Computed values

gaseous LuOCl, name: chlorooxolutetium / ωB97X-D3(BJ) / harmonic vibrational frequency of mode 1 of 3 (ascending order) 133 cm-1 / harmonic vibrational frequency of mode 2 of 3 (ascending order) 335 cm-1 / harmonic vibrational frequency of mode 3 of 3 (ascending order) 867 cm-1
amorphous SiO2 with a surface OH density of 4.1 nm⁻², band of the antisymmetric deformation of CH3 bonded to Si (4 modes per cell) at the reacting site after the step O-H* + O-SiMe2(NMe2)* → (O)2SiMe2* + HNMe2 (earlier: SiMe2(NMe2)2 binds at O-H and loses NMe2 as HNMe2), slab model with a cell area of 1.5 nm² / rev-vdW-DF2 (remark: such values missed their lab check in r2SCAN+rVV10; one small patch, and a learned potential made the glass; the product may have lower forms) / intensity-weighted mean harmonic frequency 1405 cm-1
c-silicon, nitrogen in an interstitial position adjacent to a carbon substitutional (N_i–C_Si), charge +1, Cs symmetry, local vibrational mode: the 2nd highest of 5 / PBEsol at r²SCAN's lattice / vibrational wavenumber in the harmonic approximation using a cell with 64 sites and a single k point 765 cm-1
surface-hydroxylated α-Al2O3(0001) with bridge-bonded OH at an areal density of 15.3 nm⁻², band of the antisymmetric deformation of SiH3 bonded to O (2 modes per cell) at the reacting site after the step O-H* + SiH3(NSi2H6) → O-SiH3* + disilazane, slab model with a cell area of 1.4 nm² / DFT (PBEsol) (remark: such values missed their lab check in r2SCAN+rVV10; the product may have lower forms) / intensity-weighted mean harmonic frequency 902 cm-1
InGaZnO4 (P2/m), vacancy of O next to interstitial H, Ga and Zn ordered in rows, charge +1, Cs symmetry, local vibrational mode: the 3rd highest of 3 / HSE06 at r²SCAN's lattice / vibrational wavenumber in the harmonic approximation using a cell with 84 sites and a single k point 860 cm-1
hydroxyl-terminated monoclinic HfO2(-111) with 2.3 terminal and 2.3 bridged OH per nm², band of the skeletal bend at C bonded to two C and N (mixed with the skeletal bend at CH bonded to two C; skeletal bend at Hf bonded to N and six O; the 3rd highest in wavenumber of 4 such; one mode per cell) at the reacting site after the step OH* + aniline → NHPh* + H2O, slab model with a cell area of 1.3 nm² / r²SCAN+rVV10 (remark: such values missed their lab check in r2SCAN+rVV10; the product may have lower forms) / harmonic wavenumber 496 cm-1 / harmonic vibrational frequency upon H-to-D isotopic substitution 449 cm-1
β-silicon nitride, hydrogen in an interstitial position adjacent to hydrogen in an interstitial position (H_i–H_i), charge 0, C3h symmetry, local vibrational mode: the only one, mainly a stretch of H-H / HSE06 at r²SCAN's lattice / harmonic wavenumber 4473 cm-1
wurtzite gallium(III) nitride (P63mc, no. 186), nitrogen self-interstitial adjacent to gallium-site germanium (N_i–Ge_Ga), charge 0, Cs symmetry, local vibrational mode: the 3rd highest of 5 / RPBE at r²SCAN's lattice / harmonic wavenumber 835 cm-1
zinc-blende Si0.5Ge0.5, carbon in an interstitial position (C_i), an ordered alloy, charge +1, C2v symmetry, local vibrational mode: the highest of 4 / PBEsol at r²SCAN's lattice / vibrational wavenumber in the harmonic approximation using a cell with 64 sites and a single k point 915 cm-1
wurtzite zinc(II) oxide, hydrogen in an interstitial position (H_i), charge +1, C3v symmetry, local vibrational mode: the 3rd highest of 3, mostly of atoms other than the defect's H, in a phonon gap / r2SCAN meta-GGA (remark: its lab check passed, but had no case like this) / harmonic wavenumber 335 cm-1 / harmonic vibrational frequency of the deuterated defect (H → D) 328 cm-1 / ω_harm (¹⁶O→¹⁸O, one O at 0.97 Å from defect H) 322 cm-1
4H-SiC(0001), with one OH on each top Si atom, band of the O-H stretch of hydrogen-bonded OH bonded to Si (3 modes per cell) at the reacting site before the step O-H* + SiMe3(NMe2) → O-SiMe3* + HNMe2, 1.0 nm² cell / rev-vdW-DF2 (remark: an idealized termination) / intensity-weighted mean harmonic frequency 3497 cm-1
cassiterite (stannic oxide), hydrogen in an interstitial position adjacent to tin-site indium (H_i–In_Sn), charge 0, C1 symmetry, local vibrational mode: the 2nd highest of 3, a bend or wag of H across its bond to O / RPBE at r²SCAN's lattice / harmonic wavenumber 1183 cm-1
otherwise hydrogen-covered germanium (110) face, band of the Ge-H stretch of GeH bonded to three Ge (2 modes per cell) at the reacting site after the step AsH3(g) → AsH2* + H* (at two bonded surface atoms (bare Ge and bare Ge)), slab model with a cell area of 1.4 nm² / rev-vdW-DF2 (remark: the product may have lower forms) / intensity-weighted mean harmonic frequency 1950 cm-1
monoclinic zirconium dioxide (P21/c, no. 14), hydrogen in an interstitial position (H_i), charge +1, C1 symmetry, local vibrational mode: the 2nd highest of 2, a bend or wag of H across its bond to O / RPBE at r²SCAN's lattice / harmonic wavenumber 892 cm-1